Calculated properties

At the HSE06 hybrid DFT level, ScRhAs (space group P-62m) shows a calculated VBM–CBM gap of 0.00 eV.
At the HISS level, a nanosheet of monoclinic In2Ga6Se7S (space group Cm) (number of layers: 2) shows a calculated VBM–CBM gap of 2.72 eV.
At the HSE06 hybrid DFT level, orthorhombic Ge3Sn2Pb3 (space group Fmm2) shows a calculated VBM–CBM gap of 0.00 eV.
According to DFT (PBEsol), a rhombohedral Sc2BiSe(11-20) slab (space group R3m) (film 7.8 angstroms in thickness) has a calculated VBM–CBM gap of 0.00 eV.
According to HSE06 hybrid DFT, tetragonal Cd2Zn3S4Se (space group I-4m2) has a calculated VBM–CBM gap of 2.52 eV.
At the mBEEF level, a nanosheet of monoclinic ScSbSe2Te (space group Cm) (thickness 1 layer) shows a calculated VBM–CBM gap of 0.75 eV.
At the r2SCAN+D3(BJ) level, a nanosheet of monoclinic SnPtSSe3 (space group Cm) (number of layers: 2) shows a calculated VBM–CBM gap of 0.87 eV.
According to HSE06 hybrid DFT, CsI2F (space group P4/mmm) has a calculated VBM–CBM gap of 2.36 eV.
According to HSE06 hybrid DFT, rhombohedral Mg2Au4CuSn (space group R-3m) has a calculated VBM–CBM gap of 0.00 eV.
According to BEEF-vdW, orthorhombic Cs4Pb2Cl4I3Br (space group Amm2) has a calculated VBM–CBM gap of 2.74 eV.
At the GAM level, monoclinic In6Al3GaP2As8 (space group C2) shows a calculated VBM–CBM gap of 0.66 eV.
According to HSE06 hybrid DFT, a slab cut parallel to the (100) plane of SrPd4Si4 (~8 Å thick, indexed on the ordered crystal's axes, outermost Pd replaced by Cu) has a calculated VBM–CBM gap of 0.00 eV.
At the r2SCAN meta-GGA level, an orthorhombic BaZn2Sb2(010) slab (space group Pnma) (film 9.0 angstroms in thickness) shows a calculated VBM–CBM gap of 0.98 eV.
At the rev-vdW-DF2 level, monoclinic MnNiSe4 (space group C2/m) shows a calculated VBM–CBM gap of 0.00 eV.
At the HSE06 hybrid DFT level, triclinic Mg2SiGePAs3 (space group P1) shows a calculated VBM–CBM gap of 1.95 eV.
According to r2SCAN meta-GGA, monoclinic Pb2ZnHgTe4 (space group P2/m) has a calculated VBM–CBM gap of 0.00 eV.
According to HISS, a rhombohedral Co3Cu(11-20) slab (space group R-3m) (film 6.1 angstroms in thickness) has a calculated VBM–CBM gap of 0.00 eV.
At the PBEsol+D3(BJ) level, a monoclinic InAlPSb(010) slab (space group Cc) (film 12.7 angstroms in thickness) shows a calculated VBM–CBM gap of 0.98 eV.
According to DFT (PBEsol), a slab cut parallel to the (100) plane of Pd2Au6Al (~14 Å thick, indexed on the ordered crystal's axes, outermost Au replaced by Cu) has a calculated VBM–CBM gap of 0.00 eV.
At the HSE06 hybrid DFT level, hexagonal Sr2Au3Al6 (space group P-62m) shows a calculated VBM–CBM gap of 0.00 eV.
According to HSE06 hybrid DFT, the (010) surface of FeCo5Ni12 (space group Cmmm) (10.5 Å film) has a calculated VBM–CBM gap of 0.00 eV.
According to HSE06 hybrid DFT, cubic Cs2MnI6 (space group Fm-3m) has a calculated VBM–CBM gap of 0.00 eV.
According to r2SCAN meta-GGA, cubic PdSnS (space group P2_13) has a calculated VBM–CBM gap of 0.21 eV.
At the DFT-LDA level, tetragonal Fe2PtPdNi2 (space group P4/mmm) shows a calculated VBM–CBM gap of 0.00 eV.